When LaYAl2O6 (space group R32) is calculated with LAK (remark: doubtful: it includes the strain energy of another functional's geometry), the energy of formation is -3.6 eV per atom.

When yttrium sesquioxide (space group R$\bar{3}$c) (-1.6% biaxial strain in the (11-20) plane) is calculated with WC, the energy relative to the unstrained cell is 5.144 meV/atom and the mean in-plane stress, positive in tension is -3.633 GPa.

We ran PBEsol on In$_{2}$GaAlAs$_{4}$ (space group Pmm2) (remark: doubtful: the gap is so narrow that the bands may be inverted) and found that its mean electron mass is 0.02 electron masses.

When Hf$_{3}$Ta$_{3}$Al$_{6}$C$_{10}$ (space group P3m1) (at 10 GPa) is calculated with PBE, the density of states within about 0.4 eV of the Fermi level is 0.191 states/eV per atom.